| Formula | System | Theory | Remark | Lower limit of log10 of the uptake rate on H-covered Ru over that on SiO2 (250 °C) | Upper limit of log10 of the uptake rate on H-covered Ru over that on SiO2 (250 °C) |
|---|---|---|---|---|---|
| Ru(0001), with a full layer of H in fcc hollows versus amorphous SiO2 with 4.1 OH per nm² | initial uptake of MoCl5 after the inhibitor (dimethylamino)trimethylsilane (100 Pa; a full layer wherever it stays), precursor at 10 Pa | transition-state theory on optB88-vdW//r2SCAN+rVV10 (no better than guessing on published processes) | r2SCAN+rVV10 missed its lab check on sticking probabilities; first steps on ideal surfaces, not a film's selectivity; one patch of a glass that a learned potential made; the limits are for a further step that takes 1 s or no time; the slab has a lower form; this approach missed its lab check on selectivity | 3.6 | 11.1 |